First-principles data

Au2Ge [P63/mmc, No. 194], using the Au2In cell parameters
functional: PBEsol
average nearest-neighbor distance: 2.775 Å
Ge-site bond length averaged over the 11 nearest neighbours: 2.949 Å

LiAgCl2 [R-3m]
functional: PET-MAD-S 1.6 (machine-learned potential)
remark: without LO-TO splitting
highest-frequency Γ mode without LO–TO splitting: 277 cm^-1

K3ScCl6 [Fm-3m, No. 225]
functional: HSE06
calculated minimum direct band gap: 5.652 eV

Co3Fe [C2/m]
functional: PBE
atomic volume: 11.1 Å³ per atom

Nb2W2As3P5 [Cm, No. 8]
functional: PET-OMat-S (machine-learned potential)
bulk modulus: 139 GPa

SrFePbBi [I4/mmm]
functional: r²SCAN
magnetization M: 0.00 μB/atom

CoNiW2O8 [C2/m, No. 12]
functional: PBE+U
cell length a: 9.777 Å
unit-cell edge length b: 8.911 Å
c lattice constant: 7.900 Å
lattice angle β of the conventional cell: 114.3 degrees

hexagonal La2O2S, biaxial ε_∥ = +1.2%, (11-20) plane
functional: PBEsol
energy relative to the unstrained structure: 2.810 meV per atom
average in-plane stress (tensile positive): 2.046 GPa

BaSrTi2O6 [P4/mmm], -2% biaxial strain in the (110) plane
functional: PET-MAD-S 1.6 (machine-learned potential)
atomic volume: 12.0 Å³ per atom

B20 CoSi, [001] axis strained uniaxially by -2%
functional: GFN1-xTB (tight binding)
energy relative to the unstrained structure: 3.683 meV per atom
stress along the uniaxial loading direction (positive for tension): -5.246 GPa

K2BiNbO6 [Fm-3m, No. 225], at a pressure of 2 GPa
functional: PBE
mass per unit volume: 5.725 g cm⁻³
average nearest-neighbor distance: 2.183 Å
K-site bond length averaged over the 3 nearest neighbours: 2.901 Å

CsCeO2 [P4/mmm, No. 123], [001] axis strained uniaxially by +1%
functional: LDA
magnetization M: 0.06 μB/atom

In4P2AsSb [Pm, No. 6]
functional: PBE
bulk modulus: 49 GPa

CoAg2Cu [P-6m2, No. 187]
functional: PBEsol
E_form: 0.31 eV/atom

Ti4S7Te [Pm, No. 6], biaxial ε_∥ = +1%, (001) plane
functional: PBE+D3(BJ)
maximum first-shell bond length around titanium: 2.511 Å
(001) out-of-plane strain: -0.905 %

ZrTi [Pm-3m, No. 221], at a pressure of 15 GPa
functional: EAM (force field)
atomic volume: 18.1 Å³ per atom